DFT results

Task: estimate the PET-MAD-S 1.6 (machine-learned potential) result for HfZr5GaSb2 (Amm2).
Answer: transverse speed of sound in a polycrystal 2.474 km/s and elastic Debye temperature 293.5 K

Q: What does PET-OMat-S (machine-learned potential) give for Ti3FeCoIr (I4/mmm)?
A: The transverse speed of sound in a polycrystal is 2.723 km/s and the elastic Debye temperature is 378.2 K.

Task: estimate the HSEsol result for Na2LaSbS4 (P2/m).
Answer: transverse speed of sound in a polycrystal 2.657 km/s and elastic Debye temperature 306.5 K

Task: estimate the HSE06 result for BaSrCaAg3O6 (Cm).
Answer: transverse speed of sound in a polycrystal 2.253 km/s and elastic Debye temperature 304.5 K

Q: What does SevenNet-l3i5 (machine-learned potential) give for HfZrMo2Si2 (Pmn2_1)?
A: The transverse speed of sound in a polycrystal is 2.554 km/s and the elastic Debye temperature is 333.2 K.

Task: estimate the PBEsol result for Mo2CoNi2Si4 (Imm2).
Answer: transverse speed of sound in a polycrystal 3.261 km/s and elastic Debye temperature 455.4 K

Task: estimate the Stillinger-Weber (force field) result for Cd5STe3Se (Pm).
Answer: transverse speed of sound in a polycrystal 2.060 km/s and elastic Debye temperature 218.2 K

Task: estimate the Stillinger-Weber (force field) result for Cd5Hg7S10Se2 (Pm).
Answer: transverse speed of sound in a polycrystal 2.102 km/s and elastic Debye temperature 237.5 K

Q: What does PET-OMat-S (machine-learned potential) give for Pd8Cd3Ga (P1)?
A: The transverse speed of sound in a polycrystal is 1.724 km/s and the elastic Debye temperature is 228.1 K.

Q: What does MACE-MPA-0+D3(BJ) (machine-learned potential) give for YLu3Zn4P4O4 (Pm)?
A: The transverse speed of sound in a polycrystal is 2.808 km/s and the elastic Debye temperature is 372.1 K.

Task: estimate the SevenNet-0 (machine-learned potential) result for TiAlO3 (Pnma).
Answer: transverse speed of sound in a polycrystal 4.480 km/s and elastic Debye temperature 710.9 K

Task: estimate the PBEsol result for TaCo4Al3 (I4/mmm).
Answer: transverse speed of sound in a polycrystal 3.547 km/s and elastic Debye temperature 512.8 K

Task: estimate the r²SCAN result for Li2ZnSiS2Te2 (C2).
Answer: transverse speed of sound in a polycrystal 2.237 km/s and elastic Debye temperature 259.8 K

Q: What does EAM (force field) give for ordered Mo0.75W0.25Pt2 (C2/m)?
A: The transverse speed of sound in a polycrystal is 1.282 km/s and the elastic Debye temperature is 173.8 K.

Task: estimate the r²SCAN result for MgTa2Se2S2 (Pnnm).
Answer: transverse speed of sound in a polycrystal 2.736 km/s and elastic Debye temperature 336.7 K

Task: estimate the PET-OMat-S (machine-learned potential) result for BaSrGa6AlIn (Imm2).
Answer: transverse speed of sound in a polycrystal 1.950 km/s and elastic Debye temperature 225.7 K

Q: What does PET-OMat-S+D3(BJ) (machine-learned potential) give for Mg2ZnCd2HgTe6 (Cm)?
A: The transverse speed of sound in a polycrystal is 1.532 km/s and the elastic Debye temperature is 159.8 K.

Task: estimate the PBEsol result for LuSc3C2F4 (Cm).
Answer: transverse speed of sound in a polycrystal 3.008 km/s and elastic Debye temperature 420.9 K

Q: What does SevenNet-l3i5 (machine-learned potential) give for Ni2PtAgCu4 (Pmm2)?
A: The transverse speed of sound in a polycrystal is 2.025 km/s and the elastic Debye temperature is 290.3 K.

Q: What does MACE-MPA-0 (machine-learned potential) give for Mg2Zn4Se4TeS (Cm)?
A: The transverse speed of sound in a polycrystal is 2.218 km/s and the elastic Debye temperature is 252.1 K.

Task: estimate the PET-OMat-S (machine-learned potential) result for Pd20AgAu3 (I4/mmm).
Answer: transverse speed of sound in a polycrystal 1.736 km/s and elastic Debye temperature 233.1 K

Q: What does r²SCAN give for Ti3NbAl6Pt6 (Pmm2)?
A: The transverse speed of sound in a polycrystal is 2.694 km/s and the elastic Debye temperature is 360.8 K.

Task: estimate the PET-OMat-S (machine-learned potential) result for Pd2PtCu2 (Pm).
Answer: transverse speed of sound in a polycrystal 2.157 km/s and elastic Debye temperature 298.5 K

Task: estimate the MACE-MPA-0 (machine-learned potential) result for RbK2Ag3C6 (C2/m).
Answer: transverse speed of sound in a polycrystal 2.456 km/s and elastic Debye temperature 276.3 K

Q: What does r²SCAN give for La2YLuO6 (R3)?
A: The transverse speed of sound in a polycrystal is 2.735 km/s and the elastic Debye temperature is 364.1 K.

Task: estimate the PET-OMat-S (machine-learned potential) result for Ti4Mn2Rh4Au2Al3Ga (Fmm2).
Answer: transverse speed of sound in a polycrystal 2.730 km/s and elastic Debye temperature 374.2 K

Q: What does PET-OMat-S (machine-learned potential) give for La4FeRuRh2Ge8 (Cm)?
A: The transverse speed of sound in a polycrystal is 2.349 km/s and the elastic Debye temperature is 285.4 K.

Task: estimate the PET-OMat-S (machine-learned potential) result for Ta12IrRh3 (Fm-3).
Answer: transverse speed of sound in a polycrystal 2.392 km/s and elastic Debye temperature 308.4 K

Q: What does MACE-MPA-0 (machine-learned potential) give for Y4HfZrAs5P (Cm)?
A: The transverse speed of sound in a polycrystal is 3.082 km/s and the elastic Debye temperature is 359.7 K.

Q: What does PBEsol give for PtSiS (Pca2_1)?
A: The transverse speed of sound in a polycrystal is 3.177 km/s and the elastic Debye temperature is 417.9 K.

Q: What does PET-OMat-S+D3(BJ) (machine-learned potential) give for Zn2Hg3SeTe4 (C2)?
A: The transverse speed of sound in a polycrystal is 1.522 km/s and the elastic Debye temperature is 162.0 K.

Task: estimate the PET-OMAD-S (machine-learned potential) result for Ti2TaSiGe5 (C2).
Answer: transverse speed of sound in a polycrystal 3.426 km/s and elastic Debye temperature 454.4 K